First-principles data

At the HSE06 on r2SCAN geometries level, an O atom (bonded to 3 In and 1 Ga; 2.54 Å from the defect) at an O vacancy (charge 0; the missing O was bonded to 1 In, 1 Ga and 1 Zn; nearest metals Ga at 1.5 Å, Zn at 1.7 Å, In at 2.3 Å, Zn at 3.0 Å and Zn at 3.2 Å) in InGaZnO4 in a low-density amorphous state at 5.24 g/cm³ (remark: such values missed their lab check; a learned potential made the glass; the structure isn't a minimum in HSE06) shows a nuclear quadrupole coupling constant C_Q of ¹⁷O of -3.84 MHz.